First-principles data

Formula, Space group, Case, Theory, Remark, Result
isolated Sb adatom on O-terminated TiN(111) (a full O monolayer in place of the next N layer), -, unreacted with the surface, RPBE, the same calculation in r2SCAN+rVV10 missed its lab check; an idealized termination, "adatom binding energy E_b, free-atom reference (positive = bound) 0.23 eV"
AlMo3, No. 223, Co substitutional on Al (Co_Al), optB86b-vdW on r2SCAN geometries, not checked against measurements, solution energy of Co relative to bulk Co and bulk Al 1.43 eV
AlN (aluminum nitride), -, "Mn substitutional on Al (Mn_Al), charge 0, spin 2, about C3v symmetry, nucleus: N with 1 Mn at 1.91 Å and 3 Al at 1.91 Å, 1.91 Å from the atom with the most spin", PBEsol on HSE06 geometries, -, a_iso(¹⁴N) -2.20 MHz; ¹⁴N dipolar HFCC A_dip (A∥ = A_iso + 2A_dip) -1.30 MHz; C_Q(¹⁴N) 1.65 MHz; integrated spin magnetization in the atom's Voronoi volume 0.002 electrons
rutile titanium dioxide, No. 136, "Hg substitutional on Ti (Hg_Ti), charge -1, spin 1/2, about Ci symmetry, nucleus: O with 2 Ti at 1.93 to 1.94 Å and 1 Hg at 2.13 Å, 2.13 Å from the atom with the most spin, mean of 2 alike", DD-PBE0 on HSE06 geometries, this charge is never the stable one, a_iso(¹⁷O) -36.3 MHz; ¹⁷O anisotropic HFCC A_aniso (A∥ = A_iso + 2A_aniso) -34.6 MHz; C_Q(¹⁷O) -6.50 MHz; integrated spin magnetization in the atom's Voronoi volume 0.212 electrons
Ni(111) (FM state) with Sb on one Ni site 2.0 Å deep, -, -, r2SCAN+rVV10 on rescaled rev-vdW-DF2 geometries, the same calculation in rev-vdW-DF2 missed its lab check on pure metals, "reaction energy for substituting Sb for Ni, consuming SbH3(g) and releasing 3/2 H2(g) and ferromagnetic Ni(s) -1.11 eV; E_seg (vs. equivalent site 4.0 Å deep, negative when this site is preferred) 0.10 eV"
freestanding (100)-oriented cubic fluorite CeO2 (Fm-3m) film 6 cation layers thick, -, with 3 HF taken up on each face per 29 Å² cell, r2SCAN+rVV10, not checked against measurements, "d_1,2 (cation layers numbered from the surface, mean of both surfaces) 2.726 Å; d_2,3 (cation layers numbered from the surface, mean of both surfaces) 2.715 Å; d_3,4 (cation layers numbered from the surface, mean of both surfaces) 2.715 Å"
Sc-substituted polar orthorhombic HfO2 with Sc on 12.5% of cation sites and 3.12% of the O sites vacant to compensate it, -, "clamped to the polar phase's (001) plane at -2% biaxial strain, in its own lowest orientation, one quasi-random Hf28Sc4O62 cell", DFT-PBEsol, not checked against measurements, "pseudocubic lattice parameter, shortest axis 4.927 Å; intermediate pseudo-cubic cell parameter 5.098 Å; longest pseudocubic lattice parameter 5.230 Å"
single Co adatom on α-cristobalite SiO2(101) with 4.9 single silanols per nm², -, unreacted with the surface, DFT-PBEsol, the same calculation in r2SCAN+rVV10 missed its lab check, "adatom binding energy E_b, free-atom reference (positive = bound) 0.81 eV"
β-silicon nitride, -, "C–Hf defect pair (C_Si–Hf_Si), charge +1, spin 1/2, about C1 symmetry, nucleus: N with 2 Si at 1.70 to 1.71 Å and 1 Hf at 1.99 Å, 2.67 Å from the atom with the most spin", PBEsol on HSE06 geometries, "the sign means little, as η is near 1", C_Q(¹⁴N) 0.89 MHz
amorphous oxide of Ga and Zn in the atomic ratio 5:1, -, "Ga atom (with a share of the trapped electrons; neighbours O at 1.86, 1.93 and 1.94 Å; nearest metal Ga at 2.51 Å; 2.6 Å from the defect) at interstitial H (charge -1; as a hydroxyl; nearest metals Zn at 2.5 Å, Ga at 2.5 Å, Ga at 2.5 Å, Ga at 2.6 Å and Ga at 2.8 Å)", LAK on r2SCAN geometries, "such values missed their lab check; a learned potential made the glass; metals trap two of the electrons; includes a lasting rearrangement of the glass; the sign means little, as η is near 1", ⁷¹Ga QCC (C_Q) -21.9 MHz; η (EFG) 0.88
amorphous In-Ga-Zn oxide (In:Ga:Zn = 3:1:1), -, "In atom (bonded to 6 O; 3.93 Å from the defect) at an O vacancy holding one H (charge -1; as H on metal; the missing O was bonded to 2 In and 2 Zn; nearest metals Zn at 1.9 Å, In at 2.2 Å, In at 2.3 Å, Zn at 2.3 Å and Zn at 3.0 Å)", HSE06 on r2SCAN geometries, "such values missed their lab check, which had only other elements; a learned potential made the glass; it may ionize in a larger cell; metals trap two of the electrons, and in HSE06 such forms are almost never as stable as charge +1; the sign means little, as η is near 1", ¹¹⁵In NQCC (C_Q) 148 MHz
breaking of the Si-C bond by H2O attack on Si(OH)3-CH3 (a molecular model of low-k organosilicate) in aqueous media, -, "2 further explicit waters, in pure water, an alternative to the lowest path found, dissociative path", DLPNO-CCSD(T)/CBS//B3LYP-D4 plus ωB97M-V/SMD solvation, "this method missed its lab check; rough, as a constrained structure stands in for a saddle", "overall free-energy barrier ΔG‡ (25 °C, largest climb from the reactants or any earlier minimum) 230.5 kJ mol⁻¹"